Calculated properties

We ran PBE0-D3(BJ)/SMD//B3LYP-D4 on the oxidation of the Ge–Ge bond in the germanium cluster model GeH2(GeH3)–GeH3 by peracetic acid in aqueous solution (concerted oxidation with 3 additional explicit waters, etchant concentration 1 mol L⁻¹) (remark: this method missed its lab check; ωB97M-V's barriers for Ge and SiGe are far above those from measured etch rates) and found that its per-bond log10 TST rate (rate in s⁻¹) for 1 M etchant at T = 25 °C is -9.0. When aqueous H2O2/F⁻ oxidation of the edge SiH(OH)-Si bond on an H-terminated Si10 cage representing Si(100) (3 extra waters included explicitly, relative to the preassociated etchant at 1 M, multistep oxidation path) is calculated with ωB97M-V/C-PCM//B3LYP-D4 (remark: this method missed its lab check; the change with temperature is unreliable), the base-10 logarithm of the per-bond Eyring rate in s⁻¹ at 80 °C and a pre-associated etchant concentration of 1 mol L⁻¹ is 2.5.